Simulation summary

At the LDA level, rutile TiO2 with 2 Al for Ti and 1 O vacancy in 16 formula units (lowest arrangement found, (110) film at -1% biaxial strain, space group Fmm2, the ideal rutile cell's axes a ≤ b) (remark: the same calculation in r2SCAN+rVV10 missed its lab check; the rutile cell can't hold a distortion that may lower it; functionals disagree on how polar it is; for one orientation of the dopants; the cell is polar, so this may be a frozen ferroelectric's response; r2SCAN+rVV10 missed a lab check of how strain shifts anatase's soft mode; undoped rutile TiO2 comes out much too soft) shows a soft-mode frequency along a of 72 cm-1, a soft-mode frequency along b of 72 cm-1, a soft-mode frequency along c of 67 cm-1, a soft-mode share of the ionic permittivity along a of 0.54, a soft-mode share of the ionic permittivity along b of 0.54 and a soft-mode share of the ionic permittivity along c of 0.55.